DFT results

crystal	symmetry	system	method	remark	result
zirconium titanium selenide ZrTiSe$_{4}$	P2/m	tungsten on the titanium site, 1 in every 4 substituted	GAM	-	D(E) averaged from about 0.4 eV below to about 0.4 eV above E$_{F}$ 0.425 states/eV per atom
tantalum tetratelluride	C2/c	erbium on the tantalum site, 1 in every 6 substituted	PBEsol	doubtful	ΔE$_{sub}$ -1.93 eV
zirconium sulfide Zr$_{3}$S	Cmcm	-	PBEsol	-	mean atomic volume 18.8 Å^3/atom
Ta$_{5}$Nb$_{4}$Pt intermetallic	P4/mmm	-	vdW-DF-cx	doubtful: it includes the strain energy of another functional's geometry	formation energy from the elements -0.14 eV/atom
tin ditelluride(10$\bar{1}$1) slab	P$\bar{3}$m1	slab thickness = 9.3 Å	LDA	doubtful: it includes the strain energy of another functional's geometry	E$_{surf}$ 0.57 J m⁻²
TaNb$_{7}$AsP$_{7}$	P2	neutral arsenic-on-phosphorus antisite (site 3 of 5), periodic cell with 32 atoms	r2SCAN	-	mean radial shift ⟨Δr⟩ of the defect's first neighbours (negative if inward) 0.042 Å; largest displacement of a host atom 0.046 Å
Sr$_{6}$ZnBi$_{2}$ intermetallic	P$\bar{6}$2m	-	PBEsol	without LO-TO splitting	highest phonon wavenumber at q = 0 (without LO–TO splitting) 130 cm-1
strontium hafnium zirconium oxide Sr$_{2}$HfZrO$_{6}$	P4/m	-	BLYP	-	effective mass of electrons 0.54 m_e
cesium beryllium bromide CsBeBr$_{3}$	Cmc2$_{1}$	(010) facet, slab thickness = 21.4 Å	r2SCAN	doubtful: the cells may differ in a second way, such as a distortion that only some of them made, so their differences needn't come from the stated change	distance between the top and bottom atomic planes of the slab 18.50 Å
KNiAu$_{3}$C$_{6}$N$_{6}$	P312	neutral nitrogen-on-carbon antisite, periodic cell with 34 atoms	vdW-DF2	-	cell spin magnetic moment 3.004 Bohr magnetons; maximum site-projected spin moment 1.588 Bohr magnetons
ScNbGe	P4/nmm	-	PBEsol	doubtful: the cell is unstable against strain in DFT	elastic stiffness c11 109.2 GPa; elastic stiffness c12 171.6 GPa; elastic stiffness c13 74.19 GPa; elastic stiffness c33 244.8 GPa; elastic stiffness c44 65.39 GPa
Cd4HgS3Te2	Cm	Sb substituting for Te (site 1 of 2), 1 in 6	r2SCAN	-	ΔE$_{sub}$ 1.57 eV
Fe$_{6}$Pt$_{2}$PdNi intermetallic	P4mm	ruthenium on the iron site (site 1 of 6), 16.7% Ru substitution	PBEsol	-	D(E) averaged from about 0.4 eV below to about 0.4 eV above E$_{F}$ 0.969 states/eV per atom; spin polarization near the Fermi level -29.42 %; cell spin magnetic moment 13.78 Bohr magnetons; maximum site-projected spin moment 2.847 Bohr magnetons
rubidium sodium magnesium oxide RbNaMgO$_{2}$	C2/c	(001) facet, slab thickness = 6.9 Å	HLE16	-	ionization potential 4.12 eV
HfZrCS	P-6m2	P substituting for S (next to 6 Hf), 1 in 8	r²SCAN+D3(BJ)	-	D(E) averaged from about 0.4 eV below to about 0.4 eV above E$_{F}$ 0.191 states/eV per atom
cobalt aluminum silicide Co$_{2}$AlSi	Fm$\bar{3}$m	neutral silicon-on-cobalt antisite, 32-atom supercell, referenced to the pure elements	HSE06	doubtful: it includes the strain energy of another functional's geometry	defect formation enthalpy ΔH$_{f}$ 2.95 eV
molybdenum carbide Mo$_{4}$C$_{3}$	R3m	-	N12	-	D(E) averaged from about 0.2 eV below to about 0.2 eV above E$_{F}$ 0.560 states/eV per atom
Sr$_{4}$Mg$_{3}$ intermetallic	I4/mmm	-	LDA	-	lowest Γ-point phonon frequency excluding acoustic modes (imaginary reported as negative) 48.02 cm-1
RuIr$_{6}$Ga intermetallic	P4/mmm	mercury on the gallium site, 1 in every 4 substituted	HSE12s	-	D(E) averaged from about 0.4 eV below to about 0.4 eV above E$_{F}$ 0.491 states/eV per atom
Mg3MnN3	P3	-	r2SCAN	-	maximum site-projected spin moment 1.858 Bohr magnetons
hafnium telluride Hf$_{2}$Te$_{3}$	R$\bar{3}$	neutral hafnium-site vacancy (7-fold site), periodic cell with 30 atoms	HSE06	-	D(E) averaged from about 0.4 eV below to about 0.4 eV above E$_{F}$ 0.307 states/eV per atom
Ge$_{3}$AsP$_{2}$	C2/m	-	HSE06+D3(BJ)	-	calculated maximum gap around the Fermi energy 1.362 eV; calculated gap between the highest occupied and lowest unoccupied levels 1.362 eV
Be2Zn5S4Se3	R3m	neutral Zn interstitial, 56-atom cell, from the pure elements	r2SCAN	-	defect formation enthalpy ΔH$_{f}$ 4.07 eV
Ruddlesden-Popper strontium orthotitanate(100) slab	I4/mmm	slab thickness = 9.7 Å	PBEsol	-	conduction band minimum below the vacuum level 2.20 eV